Simulation summary

Q: What does r2SCAN give for Y2GeSiO7 (Cm, monoclinic)?
A: The electron band mass is 0.49 m_e.

Q: What does r2SCAN give for TiGeN2O (Cm, monoclinic) (+3% [001]/[010] shear strain)?
A: The calculated minimum direct band gap is 2.468 eV.

Q: What does WC give for Ba2ZrSnO6 (P4/mmm, tetragonal) (ε_biax = -1.5% in the (100) plane)?
A: The atomic volume is 14 A^3/atom.

Q: What does PBE give for Fe8Co7Ni (P4/mmm, tetragonal) (at a pressure of 9 GPa)?
A: The calculated energy band gap is 0.0 eV.